## pristine Ta(110), surface Ta atom (bonded to 10 Ta, and to 2 Cl and Mo of the adsorbate; 0.1 Å above the adsorbate-free surface's top heavy atom; one of 2 alike) beside intact adsorbed MoCl5, areal coverage of 0.81 per square nanometer
PBEsol ΔSCF on r²SCAN+rVV10 geometries results
remark: its lab check passed, but had no case like this; at best metastable, as a reacted form is lower
Ta 4f7/2 binding energy (referenced to the Fermi level, calibrated to one measured line): 22.28 eV
ΔBE(Ta 4f7/2) vs. the substrate peak: 0.71 eV

## clean cubic TaN(100) in a distorted geometry, surface Ta atom (bonded to 5 N, and to O and C of the adsorbate; 0.6 Å below the adsorbate-free surface's top heavy atom; one of 2 alike) beside intact adsorbed W(CO)6, areal coverage of 0.65 per square nanometer
PBEsol ΔSCF on r²SCAN+rVV10 geometries results
remark: its lab check passed, but had no case like this; the thin slab distorts; the surface is metastable, as it has a lower form; a lower magnetic state wasn't used; the slab is probably too thin, so it may be 0.4 eV off; its calibration, in a metal, may not carry over
Ta 4f7/2 binding energy (referenced to the Fermi level, calibrated to one measured line): 23.93 eV

## hydroxylated α-Al2O3(0001), with 15.3 bridging OH per nm², Ta atom (in C12H29N3Ta; bonded to 3 N, and to 3 O of the surface) of the adsorbed product of the step O-H* + Ta(NtBu)(NEt2)3 → O-Ta(NtBu)(NEt2)2* + HNEt2, coverage 0.73 per nm²
r²SCAN ΔSCF on r²SCAN+rVV10 geometries results
remark: its lab check passed, but had no case like this; its calibration, in a metal, may not carry over; the product may have lower forms; less sure for a transition metal in a compound
BE(Ta 4f7/2) relative to E$_{vac}$ of the surface prior to adsorption (single-line experimental calibration): 28.30 eV

## fluorinated hexagonal (wurtzite) ZnO(10-10) with a surface F density of 11.9 nm⁻², Ta atom (in Cl4Ta; bonded to 4 Cl, and to O and F of the surface) of reacted TaCl5 (split into Cl4Ta (on F, O and Zn) and Cl (on Zn)), areal coverage of 0.75 per square nanometer
PBEsol ΔSCF on r²SCAN+rVV10 geometries results
remark: its lab check passed, but had no case like this; the surface is metastable, as it has a lower form; its calibration, in a metal, may not carry over; other products may be lower; less sure, as electrons probably drifted into a level that the hole pulls down; functionals disagree widely; less sure for a transition metal in a compound
BE(Ta 4f7/2) relative to E$_{vac}$ of the surface prior to adsorption (single-line experimental calibration): 33.05 eV

## hydroxylated monoclinic HfO2(-111), with 2.3 terminal OH and 2.3 bridging OH per nm², Ta atom (in C8H20N2OTa; bonded to 2 N and O, and to 2 O of the surface) of the adsorbed product of the step O-Ta(NtBu)(NEt2)2* + H2O → O-Ta(NtBu)(NEt2)(OH)* + HNEt2 (earlier: Ta(NtBu)(NEt2)3 binds at O-H and loses NEt2 as HNEt2), coverage 0.76 per nm²
r²SCAN ΔSCF on r²SCAN+rVV10 geometries results
remark: its lab check passed, but had no case like this; its calibration, in a metal, may not carry over; the product may have lower forms; less sure for a transition metal in a compound
BE(Ta 4f7/2) relative to E$_{vac}$ of the surface prior to adsorption (single-line experimental calibration): 30.26 eV